Crystal	Symmetry	Case	Theory	Remark	Mean phonon-defect scattering rate from the force-constant change alone (1.5 THz) [ns⁻¹]	Mean phonon-defect scattering rate from the force-constant change alone (2 THz) [ns⁻¹]	Mean phonon-defect scattering rate from the force-constant change alone (3 THz) [ns⁻¹]	Mean phonon-defect scattering rate from the force-constant change alone (4 THz) [ns⁻¹]	Mean phonon-defect scattering rate from the force-constant change alone (6 THz) [ns⁻¹]	Mean phonon-defect scattering rate from the force-constant change alone (8 THz) [ns⁻¹]
cubic BAs	No. 216	ruthenium-on-boron substitution (RuB), defects of charge +1 at 1 × 10²⁰ cm⁻³, no scattering by free electrons or holes	PBEsol (partly with r2SCAN force constants) + T-matrix and Boltzmann transport	the same calculation in r2SCAN missed its lab check on dopants that give free carriers; from a small supercell, whose images affect the defect strongly	0.17	0.57	6.1	100	48	23